rev-vdW-DF2//r²SCAN+rVV10 predicts that Ge(111) with one H on every top Ge atom after H→Cl exchange of 7.2 per nm² (1.25 nm² supercell) (remark: r2SCAN+rVV10 missed its lab check on level shifts) has a shift of the vacuum level from the unmodified surface, relative to the potential deep in the slab of 1.60 eV.
HSE06//r²SCAN+rVV10 gives initially bare 4H-SiC(11-20) after adsorption of 3.7 HF per nm² (1.07 nm² supercell) (remark: r2SCAN+rVV10 missed its lab check on level shifts) a shift of the vacuum level from the unmodified surface, relative to the potential deep in the slab of 0.18 eV.